Task: estimate the r²SCAN result for Mg2Mo3O8 in P63mc (remark: signs depend on the cell's orientation).
Answer: second-harmonic coefficient (d33) -28.0 pm/V and second-harmonic coefficient (d31) 11.8 pm/V

Task: estimate the r²SCAN result for MgCdTe2 in Cm (remark: signs depend on the cell's orientation).
Answer: second-harmonic coefficient (d11) -30.3 pm/V, second-harmonic coefficient (d32) 26.1 pm/V, second-harmonic coefficient (d13) 17.2 pm/V, second-harmonic coefficient (d12) 13.2 pm/V, second-harmonic coefficient (d33) -12.8 pm/V and second-harmonic coefficient (d31) -11.5 pm/V

Q: What does r²SCAN give for LuBiO3 in R3c (remark: signs depend on the cell's orientation)?
A: The second-harmonic coefficient (d31) is 8.38 pm/V, the second-harmonic coefficient (d33) is 4.45 pm/V and the second-harmonic coefficient (d22) is 4.29 pm/V.

Q: What does r²SCAN give for RbSbB2O6 in Pmn21 (remark: signs depend on the cell's orientation)?
A: The second-harmonic coefficient (d31) is 1.38 pm/V, the second-harmonic coefficient (d32) is 0.53 pm/V and the second-harmonic coefficient (d33) is -0.26 pm/V.